Simulation summary

an interstitial H2 molecule in amorphous InGaZnO4 of low density (4.75 g/cm³), mean over sites beside voids by HSE (remark: a learned potential made the glass; not checked against measurements) => minimum energy barrier for a single hop from H2 to one H on a metal atom plus a hydroxyl, charge 0 0.37 eV
HCHO* → CH2* + O* on the Si-terminated NiSi2(111) surface by optB88-vdW//rev-vdW-DF2 (remark: not checked against measurements) => reaction energy E_rxn, non-interacting separate adsorbates 0.09 eV
zinc-blende AlP, Sb substituting for P (SbP), neutral charge state, defect density 1×10²⁰ cm⁻³ by HSE06 (partly with r2SCAN force constants) + T-matrix and Boltzmann transport (remark: the same calculation in r2SCAN missed its lab check) => mean phonon-defect scattering rate τ⁻¹ at 1 THz from the force-constant perturbation VK alone 0.011 ns⁻¹, mean phonon-defect scattering rate τ⁻¹ at 1.5 THz from the force-constant perturbation VK alone 0.071 ns⁻¹, mean phonon-defect scattering rate τ⁻¹ at 2 THz from the force-constant perturbation VK alone 0.32 ns⁻¹, mean phonon-defect scattering rate τ⁻¹ at 3 THz from the force-constant perturbation VK alone 4.3 ns⁻¹, mean phonon-defect scattering rate τ⁻¹ at 4 THz from the force-constant perturbation VK alone 30 ns⁻¹, mean phonon-defect scattering rate τ⁻¹ at 6 THz from the force-constant perturbation VK alone 28 ns⁻¹
hydroxylated α-Al2O3(0001), with 15.3 bridging OH per nm², band of the bend of CH bonded to two C and Hf (the 5th highest in wavenumber of 8 such; 2 modes per cell) at the reacting site after the step O-H* + Hf(MeCp)2Me(OMe) → O-Hf(MeCp)2(OMe)* + CH4, 1.4 nm² cell by r2SCAN+rVV10 (remark: not checked against measurements; the product may have lower forms) => out-of-plane IR intensity per cell 1.8 km/mol